Simulation summary

- Zn diffusion along the Σ13 (31-40)[0001] symmetric tilt grain boundary in hcp Ru: DFT-r2SCAN (remark: this method missed its lab check) segregation energy from its most stable site in bulk Ru (negative if bound) -0.76 eV
- C diffusion along the coincidence interface of Ru(0001) with Si-terminated 3C-SiC(111), domain-matched at 4:3 surface unit cells, 30° twist, SiC carrying strains of 1.4% and 1.4%: DFT-PBEsol (remark: the same calculation in r2SCAN missed its lab check; an idealized interface) segregation energy from its most stable site in bulk Ru (negative if bound) -0.61 eV